Simulation summary

| Compound | Space group | Case | Functional | Result |
|---|---|---|---|---|
| tetragonal Cs₂SnCl₂I₂ | I4/mmm | +1.6% (100) biaxial strain, out-of-plane dimension fixed | PET-OMAD-S+D3(BJ) (machine-learned potential) | energy relative to the unstrained cell 2.625 meV/atom; mean in-plane stress, positive in tension 0.645 GPa |
| orthorhombic Ge₂N₂O | Imm2 | - | SCAN0 | calculated band gap 5.14 eV |